Calculated properties

When an O atom (bonded to 1 In, 2 Ga and 1 Zn; 2.49 Å from the defect) at an O vacancy (charge +2; the missing O was bonded to 3 In and 1 Zn; nearest metals In at 2.2 Å, In at 2.3 Å, In at 2.6 Å, Zn at 2.7 Å and Ga at 3.1 Å) in amorphous InGaZnO4 (cooled at 3 K/ps) is calculated with r2SCAN (remark: such values missed their lab check; a learned potential made the glass), the electric quadrupole coupling constant C_Q of the O-17 nucleus is -1.38 MHz and the quadrupolar asymmetry parameter η_Q is 0.63.